Computed values

Cu₂Ga₄As₂Se₃S in C2 by HSE06 hybrid DFT (remark: doubtful: it includes the strain energy of another functional's geometry) → enthalpy of mixing ΔH_mix from the I4̄m2 end members CuGa₂AsSe₂ and CuGa₂AsS₂ 0.683 meV/atom